First-principles data

| compound | symmetry | system | method | remark | result |
|---|---|---|---|---|---|
| AlV3O6 | Pm | - | PBEsol | - | density of states within about 0.2 eV of the Fermi level 0.521 states/eV per atom; spin polarisation near the Fermi level 65.17 %; largest spin moment on one atom 2.054 μB |
| HfTi3N4 | P4/mmm | -1.5% biaxial strain in the (100) plane | PBEsol | - | density of states within about 0.2 eV of the Fermi level 0.398 states/eV per atom |
| trigonal tantalum titanium carbide Ta<sub>2</sub>TiC<sub>3</sub> | P-3m1 | -3.6% [0001] uniaxial strain | rev-vdW-DF2 | - | density of states within about 0.2 eV of the Fermi level 0.317 states/eV per atom |
| In5N2P3 | Cm | -2% biaxial strain in the (11-20) plane | TPSS | - | density of states within about 0.2 eV of the Fermi level 0.074 states/eV per atom |
| tetragonal rubidium copper aluminum nitride RbCuAlN<sub>2</sub> | P-4m2 | (001) plane strained biaxially by +0.5% | LDA | - | density of states within about 0.2 eV of the Fermi level 0.680 states/eV per atom; largest spin moment on one atom 0.000 μB |
| monoclinic titanium platinum palladium silicide Ti<sub>2</sub>PtPdSi<sub>4</sub> | Pm | +2% [010] uniaxial strain | rev-vdW-DF2 | - | density of states within about 0.2 eV of the Fermi level 0.421 states/eV per atom |
| B2 NiZn | - | - | PBEsol | - | density of states within about 0.2 eV of the Fermi level 0.581 states/eV per atom; mean Fermi velocity 4.800 10⁵ m/s |
| orthorhombic titanium palladium silicide TiPdSi<sub>2</sub> | Pmn2<sub>1</sub> | - | r²SCAN | - | density of states within about 0.2 eV of the Fermi level 0.381 states/eV per atom |
| tetragonal NiCuAl<sub>2</sub> intermetallic | P4/mmm | (100)-plane biaxial strain: +1%, cell clamped out of plane | PBE | - | density of states within about 0.2 eV of the Fermi level 0.230 states/eV per atom; mean Fermi velocity 9.199 10⁵ m/s; energy relative to the unstrained cell 2.267 meV/atom; mean in-plane stress, positive in tension 2.840 GPa |
| orthorhombic NbSiO<sub>4</sub> | Cmmm | - | r²SCAN | - | density of states within about 0.2 eV of the Fermi level 0.189 states/eV per atom |
| orthorhombic calcium zirconium lead silicide CaZrPb<sub>2</sub>Si<sub>2</sub> | Imm2 | - | TPSS | - | density of states within about 0.2 eV of the Fermi level 0.584 states/eV per atom |
| VTaO4 | Cmmm | - | PBE | doubtful: the average over energy may be far from the value at the Fermi level itself, and can even change the other way | density of states within about 0.2 eV of the Fermi level 0.515 states/eV per atom |
| rhombohedral TaReS<sub>2</sub>Se<sub>2</sub> | R3m | - | PBE+D3(BJ) | - | density of states within about 0.2 eV of the Fermi level 0.597 states/eV per atom |
| Sr2MgReO6 | Fm-3m | +6.75% shear strain between [001] and [110] | PBE | - | density of states within about 0.2 eV of the Fermi level 0.359 states/eV per atom; spin polarisation near the Fermi level 75.26 %; largest spin moment on one atom 0.420 μB; energy relative to the unstrained cell 14.03 meV/atom; shear stress 5.282 GPa |
| tetragonal barium iron sulfide BaFe<sub>2</sub>S<sub>4</sub> | I4/m | -1% [001] uniaxial strain | LDA | doubtful: the average over energy may be far from the value at the Fermi level itself, and can even change the other way | density of states within about 0.2 eV of the Fermi level 0.607 states/eV per atom |
| ε-Cu<sub>3</sub>Sb | - | - | AM05 | - | density of states within about 0.2 eV of the Fermi level 0.281 states/eV per atom |
| cubic LaYOsMg intermetallic | F-43m | lattice fixed to that of LuYOsMg | r²SCAN | - | density of states within about 0.2 eV of the Fermi level 0.647 states/eV per atom; mean Fermi velocity 4.777 10⁵ m/s |
| rhombohedral NiAgCu<sub>4</sub>Al<sub>2</sub> intermetallic | R3m | -0.8% [11-20] uniaxial strain | PBE | - | density of states within about 0.2 eV of the Fermi level 0.316 states/eV per atom; energy relative to the unstrained cell 0.172 meV/atom; uniaxial stress, positive in tension -0.181 GPa |
| tetragonal strontium manganese bismuth oxide SrMn<sub>2</sub>BiO<sub>6</sub> | I4mm | ferromagnetic (101) planes stacked antiferromagnetically | LDA | - | density of states within about 0.2 eV of the Fermi level 0.379 states/eV per atom; spin polarisation near the Fermi level 64.51 %; largest spin moment on one atom 2.620 μB; energy relative to the ferromagnetic start 117.8 meV per Mn atom |
| TaNb2C3 | I4/mmm | - | PBE | - | density of states within about 0.2 eV of the Fermi level 0.306 states/eV per atom |
| tetragonal strontium titanium tantalum oxide Sr<sub>2</sub>TiTaO<sub>6</sub> | P4/mmm | - | PBEsol | - | density of states within about 0.2 eV of the Fermi level 0.191 states/eV per atom |
| orthorhombic PbSiGe<sub>6</sub> | Amm2 | -0.8% [010] uniaxial strain | PBEsol+D3 | doubtful: the k-mesh, or the interpolation on it, may be too coarse | density of states within about 0.2 eV of the Fermi level 0.063 states/eV per atom |
| orthorhombic Au<sub>2</sub>GePSb | Amm2 | - | PBE | - | density of states within about 0.2 eV of the Fermi level 0.388 states/eV per atom |
| tetragonal AgTe<sub>2</sub>Se | I4/mmm | -3% [001] uniaxial strain | WC | - | density of states within about 0.2 eV of the Fermi level 0.524 states/eV per atom; mean Fermi velocity 7.235 10⁵ m/s; uniaxial stress, positive in tension -3.550 GPa |
| TaZr2C3 | I4/mmm | - | WC | - | density of states within about 0.2 eV of the Fermi level 0.239 states/eV per atom |
| trigonal InAl<sub>2</sub>Bi<sub>3</sub> intermetallic | P3m1 | - | PBE | - | density of states within about 0.2 eV of the Fermi level 0.539 states/eV per atom |
| orthorhombic tantalum niobium titanium silicide TaNbTi<sub>2</sub>Si<sub>4</sub> | Pmmm | P = 2.5 GPa | LAK | - | density of states within about 0.2 eV of the Fermi level 0.471 states/eV per atom |
| orthorhombic titanium silicide TiSi | Cmmm | (001) plane strained biaxially by -1.5% | LDA | - | density of states within about 0.2 eV of the Fermi level 0.520 states/eV per atom |
| tetragonal hafnium molybdenum nitride HfMo<sub>3</sub>N<sub>4</sub> | P4/mmm | - | rSCAN | - | density of states within about 0.2 eV of the Fermi level 0.631 states/eV per atom |
| ReSeTe | - | sheet | PW91 | - | density of states within about 0.2 eV of the Fermi level 0.783 states/eV per atom |
| CoNiCu | Imm2 | +3% biaxial strain in the (100) plane | r²SCAN | - | density of states within about 0.2 eV of the Fermi level 0.997 states/eV per atom; mean Fermi velocity 2.791 10⁵ m/s; spin polarisation near the Fermi level -71.47 %; largest spin moment on one atom 1.951 μB |
| monoclinic ZrTi<sub>3</sub>Si<sub>3</sub>Ge | Pm | (001) plane strained biaxially by -0.75% | PBE | - | density of states within about 0.2 eV of the Fermi level 0.311 states/eV per atom; energy relative to the unstrained cell 1.520 meV/atom; mean in-plane stress, positive in tension -1.945 GPa |